Simulation summary

Compound, Case, Method, Remark, Result
"Al-terminated L12 Al3Li(100) with a flat, clean surface", primitive surface unit cell, r2SCAN, not checked against measurements, probability of electron reflection into another band 0.05
"scandium-doped wurtzite AlN, 41.7% of cation sites, column-ordered along the c direction", "σ = 0, Al₂₈Sc₂₀N₄₈ cell, uniform +P → layered hexagonal → −P switching", HSE06 on r²SCAN+rVV10 geometries, -, calculated energy gap (at the transition state) 2.30 eV